LAK on r²SCAN geometries gives an In atom (bonded to 5 O; to 6 O without the defect; 2.44 Å from the defect) at an O vacancy (charge +2; the missing O was bonded to 2 In and 1 Zn; nearest metals Zn at 2.0 Å, In at 2.4 Å, In at 2.6 Å, In at 3.1 Å and Zn at 3.1 Å) in amorphous In-Ga-Zn oxide (In:Ga:Zn = 4:2:3) (remark: such values missed their lab check, which had only other elements; a learned potential made the glass) a ¹¹⁵In NMR quadrupolar coupling parameter C_Q of -117 MHz.